{"formula": "gaseous NBr3", "case": "name: nitrogen tribromide", "xc": "ωB97M-V//ωB97X-D3(BJ)", "Br 4p contribution to the orbital occupied by the extra electron at the optimized anion geometry [%]": 88, "N 2p contribution to the orbital occupied by the extra electron at the optimized anion geometry [%]": 8}